DFT results

LDA gives As1 Ga1 In2 P2 (#44) a theoretical lowest direct bandgap of 0.374 eV.